Simulation summary

Q: What does HSE06 give for the (110) surface of PtNi4 in I4/m (4.0 Å film)?
A: The theoretical energy gap is 0.00 eV.

Q: What does HSE06 give for the (100) face of CrFe2Pd8 in C2/m, No. 12 (film 13.2 angstroms in thickness) (remark: not the ground state)?
A: The theoretical energy gap is 0.00 eV.

Task: estimate the HSE06 result for the (010) surface of FeAsTe in P21/c (9.1 Å film).
Answer: theoretical energy gap 0.75 eV

Q: What does r2SCAN give for the (110) face of HfPt2 in I4/mmm, No. 139 (film 12.1 angstroms in thickness)?
A: The theoretical energy gap is 0.00 eV.

Q: What does HSEsol give for SnPt2STe4Se in Cm, No. 8?
A: The theoretical energy gap is 0.00 eV.

Task: estimate the HSE06 result for the (010) face of Sc3FeC4 in Immm, No. 71 (film 8.6 angstroms in thickness).
Answer: theoretical energy gap 0.00 eV
As measured, bulk Sc3FeC4 (Immm) has a band gap of 0 eV (a metal, no gap).

Q: What does HSEsol give for a (010) film of CrRh2 (about 14 Å thick ({10-10} on the underlying hexagonal axes))?
A: The theoretical energy gap is 0.00 eV.

Task: estimate the MS2 result for BaSb2Ga2O7 in R32.
Answer: theoretical energy gap 3.46 eV

Task: estimate the HSE06 result for the (110) face of Ba2HoNbO6 in Fm-3m, No. 225 (film 5.9 angstroms in thickness).
Answer: theoretical energy gap 3.55 eV

Q: What does HSE06 give for the (100) surface of SrSeO3 in P21/m (8.4 Å film)?
A: The theoretical energy gap is 5.35 eV.

Q: What does HSE06 give for Y5PtAu4 in P4/mmm, No. 123?
A: The theoretical energy gap is 0.00 eV.

Q: What does PBEsol give for Zn2Hg2TeSe3 in Cm, No. 8?
A: The theoretical energy gap is 0.00 eV.